Calculated properties

Crystal & Space group & Method & Result \\
\hline
Sr4GeBi & C2/c, No. 15 & r2SCAN & maximum ρλ over the transport axes 868 ×10⁻¹⁶ Ω m²; spin polarization of the current 6 % \\
ordered RhSn0.75Si0.25 & Pm, No. 6 & r2SCAN & maximum ρλ over the transport axes 46.1 ×10⁻¹⁶ Ω m² \\
Hf4AuSi4 & C2/m, No. 12 & r2SCAN & maximum ρλ over the transport axes 25.0 ×10⁻¹⁶ Ω m² \\
Hf4NiGa & I422, No. 97 & r2SCAN & maximum ρλ over the transport axes 23.6 ×10⁻¹⁶ Ω m² \\
Y3ZnAl3Si2 & P-62m, No. 189 & r2SCAN & maximum ρλ over the transport axes 30.1 ×10⁻¹⁶ Ω m² \\
Sc2Co5AlB2 & P4/mbm, No. 127 & r2SCAN & maximum ρλ over the transport axes 74.8 ×10⁻¹⁶ Ω m²; spin polarization of the current -15 % \\
W4Rh5Zn & P4/mmm, No. 123 & r2SCAN & maximum ρλ over the transport axes 14.8 ×10⁻¹⁶ Ω m² \\
SrLa2Pd9 & R-3m, No. 166 & r2SCAN & maximum ρλ over the transport axes 70.4 ×10⁻¹⁶ Ω m² \\
LaPd6Si6 & Ibam & r2SCAN & maximum ρλ over the transport axes 38.6 ×10⁻¹⁶ Ω m² \\
CaEuPd4Tl2 & P-6m2, No. 187 & r2SCAN & maximum ρλ over the transport axes 33.2 ×10⁻¹⁶ Ω m²; spin polarization of the current -23 % \\
Zr3GeN & Cmcm, No. 63 & r2SCAN & maximum ρλ over the transport axes 37.6 ×10⁻¹⁶ Ω m² \\
Li2AgAl2 & R-3m & r2SCAN & maximum ρλ over the transport axes 18.2 ×10⁻¹⁶ Ω m² \\
ZrAgZnIn & Pmmm, No. 47 & r2SCAN & maximum ρλ over the transport axes 13.9 ×10⁻¹⁶ Ω m² \\
PdPt2Cu9 & P4/mmm, No. 123 & r2SCAN & maximum ρλ over the transport axes 9.36 ×10⁻¹⁶ Ω m² \\
Cu2ZnMnS4 & I-42m, No. 121 & r2SCAN & maximum ρλ over the transport axes 34.6 ×10⁻¹⁶ Ω m²; spin polarization of the current 100 % \\
Pd5SbTe & P4/mmm & r2SCAN & maximum ρλ over the transport axes 13.1 ×10⁻¹⁶ Ω m² \\
BaLa2Mg2In2 & R-3m, No. 166 & r2SCAN & maximum ρλ over the transport axes 169 ×10⁻¹⁶ Ω m² \\
Ti5TaC4 & C2/m, No. 12 & r2SCAN & maximum ρλ over the transport axes 42.3 ×10⁻¹⁶ Ω m² \\
MnCoB2 & Pmn21 & r2SCAN & maximum ρλ over the transport axes 81.1 ×10⁻¹⁶ Ω m² \\
YCo2Al & Pmma, No. 51 & r2SCAN & maximum ρλ over the transport axes 38.7 ×10⁻¹⁶ Ω m²; spin polarization of the current 41 % \\
Ba2PdCu & P21/m & r2SCAN & maximum ρλ over the transport axes 27.0 ×10⁻¹⁶ Ω m² \\
RuCuAl2 & P4/mmm, No. 123 & r2SCAN & maximum ρλ over the transport axes 13.3 ×10⁻¹⁶ Ω m² \\
Ti6CN3 & P21/m & r2SCAN & maximum ρλ over the transport axes 33.8 ×10⁻¹⁶ Ω m² \\
Mg8Ir & I4/mmm & r2SCAN & maximum ρλ over the transport axes 15.3 ×10⁻¹⁶ Ω m² \\